Calculated properties

| compound | symmetry | case | method | remark | result |
|---|---|---|---|---|---|
| rhenium | #194 | point defect Oᵢ, lowest-energy site, O coordinated by 4 Re, relative to gas-phase O₂ | PBEsol on rescaled r2SCAN geometries | the same calculation in r2SCAN missed its lab check on heats of solution | solution energy (without zero-point energy) 0.09 eV; solution energy (with zero-point energy from r2SCAN) 0.17 eV |
| (0001) face of beta-Si₃N₄ carrying 6.0 NH₂ and 6.0 NH groups per square nanometer | - | etch step (*N)2SiF2 + PF5(g) → (*N)SiF3 + *N(PF4) (PF5 breaking the Si-N back bond; once the site has reacted with 1 HF; the site also has a dative bond to *NH2), cell area 1.50 nm² | r2SCAN+rVV10 | - | highest occupied level of the slab (before the step, relative to vacuum) -4.58 eV; lowest unoccupied level of the slab (before the step, relative to vacuum) -0.71 eV; highest occupied level of the slab (after the step, with any gaseous product gone, relative to vacuum) -5.13 eV; lowest unoccupied level of the slab (after the step, with any gaseous product gone, relative to vacuum) -0.90 eV |
| hydroxylated α-cristobalite SiO₂(101) (single silanols, 4.9 OH/nm²) | - | band of the C-H stretch of CH bonded to two O (one mode per cell) at the reacting site after the step O-HfCl3* + HCOOH → O-HfCl2(O2CH)* + HCl (earlier: HfCl4 binds at O-H and loses Cl as HCl), 1.6 nm² surface cell | rev-vdW-DF2 | not checked against measurements; the product may have lower forms | infrared intensity (per cell, field normal to the surface) 2.9 km/mol |
| SiH(NMe2)3 adsorbed on fluorinated bixbyite In2O3(111), with 3.4 bridging F per nm² | - | coverage 0.56 per nm², reacted: split into SiC6H18N3F (with F from the surface, unbound) and H (on O), 1 Si-H bond opened | r2SCAN+rVV10 | not checked against measurements; electrons probably enter the slab's conduction band, so it's sensitive to the cell and method; other products may be lower | reactive adsorption energy from the gas (negative if exothermic) -2.09 eV |
| gaseous COI2 | - | name: diiodooxocarbon | binary-encounter-Bethe (BEB) theory on G0W0 levels//ωB97X-D3(BJ) | not checked against measurements | electron energy at the peak of the ionization cross section 62 eV |
| monoclinic (P21/c) Hf0.5Zr0.5O2 with Sn on 6.25% of the cation sites | - | clamped to the polar phase's (111) plane at -2% biaxial strain, in its own lowest orientation, one quasi-random Hf15Zr15Sn2O64 cell | PBEsol | not checked against measurements; the monoclinic phase is strongly distorted | mean static permittivity (at fixed strain) 21.6; static permittivity normal to the film (at fixed strain, with its long axis at about 55° to the film's normal, its twofold axis at about 55° to the film's normal and the normal within its acute angle) 20.8; mean optical permittivity 5.10; lowest principal static permittivity (at fixed strain) 16.0; middle principal static permittivity (at fixed strain) 21.2; highest principal static permittivity (at fixed strain) 27.5 |
| IGZO | #10 | nearest-neighbor Fᵢ–W_In pair, Ga and Zn ordered in rows, charge +1, spin 1/2, on the In site with 6 O at a mean 2.19 Å, about Cs symmetry, nucleus: F with 2 In at 2.19 Å, 3 O at 2.21 to 2.46 Å and 1 Ga at 2.33 Å, part of the defect, 3.52 Å from the atom with the most spin | r2SCAN on HSE06 geometries | sensitive to the k-mesh | net spin on the atom (in its Voronoi cell) -0.002 electrons |
| Ru₂Al₃ | #139 | point defect K_Ru | r²SCAN | - | Bader charge of K 0.44 e; magnetic moment of K 0.04 μB; relaxation volume 17.4 Å³; shortest K-Ru distance 2.75 Å; shortest K-Al distance 2.76 Å |
| the gas-phase insertion MoCp2Cl2 + SiH2 → Mo(SiH2Cl)Cp2Cl | - | - | PBE0-D3(BJ)//ωB97X-D3(BJ) | the same calculation in ωB97M-V missed its lab check on activation energies; spin-contaminated | activation enthalpy at 298 K (from separated reactants, singlet path) -56.1 kJ/mol |
| m-zirconium oxide | - | nearest-neighbor Nb_Zr–C_O pair, most stable geometry for each charge state | DD-r2SCAN | the supercell may bias an open shell's anisotropy; not checked against measurements | slope of the formation energy with tensile biaxial strain in the (001) plane (charge -2, Fermi level at the valence band top) -112 meV/%; slope of the formation energy with tensile strain under uniaxial stress along [100] (charge -2, Fermi level at the valence band top) -123 meV/% |
| gaseous InH(NMe3) | - | name: hydrido(trimethylamine)indium | binary-encounter-Bethe (BEB) theory on G0W0 levels//ωB97X-D3(BJ) | not checked against measurements | total electron-impact ionization cross section at 8 eV 0.481 Å²; total electron-impact ionization cross section at 10 eV 1.41 Å²; total electron-impact ionization cross section at 12 eV 2.41 Å²; total electron-impact ionization cross section at 15 eV 4.13 Å²; total electron-impact ionization cross section at 20 eV 7.57 Å²; total electron-impact ionization cross section at 30 eV 12.5 Å² |
| indium gallium oxide (amorphous, 1 In per 1 Ga) | - | O atom (bonded to 2 In and 1 Ga at 1.89 to 2.19 Å), undefected host, quenched structure no. 7 | LAK on r2SCAN geometries | such values missed their lab check; a learned potential made the glass | quadrupole coupling C_Q of ¹⁷O 4.04 MHz |
| rutile titania | - | point defect Os_Ti, charge +1, spin 3/2, about D2h symmetry | PBEsol on HSE06 geometries | - | net spin on all the O atoms 1.00 electrons; net spin on all the Os atoms 1.72 electrons; net spin on all the Ti atoms 0.28 electrons |
| amorphous mixed oxide of indium, gallium and zinc in the atomic proportions 3:2:1 | - | In atom (with a share of the trapped electrons; neighbours O at 2.18, 2.21, 2.23 and 2.32 Å; nearest metal In at 3.19 Å; 1.69 Å from the defect) at an O vacancy (charge 0; the missing O was bonded to 3 In; nearest metals In at 1.7 Å, In at 2.0 Å, In at 2.3 Å, Ga at 3.0 Å and Ga at 3.5 Å) | HSE06 ΔSCF on r2SCAN geometries | not checked against measurements; a learned potential made the glass | core-level In 3d binding-energy shift (relative to its element's mean in the defect-free film) -0.44 eV |
| am-Ga₂O₃ | - | Ga atom (bonded to 5 O; 3.07 Å from the defect) at an O vacancy (charge +2; the missing O was bonded to 3 Ga; nearest metals Ga at 2.4 Å, Ga at 2.5 Å, Ga at 2.7 Å, Ga at 3.1 Å and Ga at 3.7 Å) | r²SCAN | such values missed their lab check; a learned potential made the glass; includes a lasting rearrangement of the glass | quadrupole coupling C_Q of ⁷¹Ga -28.1 MHz; field-gradient asymmetry η 0.17 |
| rhombohedral barium titanium oxide | #160 | point defect Gd_Ti, each chemical potential set to the energy per atom of the pure element | r2SCAN with HSE06 band edges | the guest's 4f shell is frozen; not checked against measurements | formation energy with Fermi level in mid gap 1.45 eV; most stable charge with Fermi level in mid gap -1 e |